r²SCAN run on GePRu2Sr (#107) finished: density of states within about 0.4 eV of the Fermi level = 0.436 states/eV per atom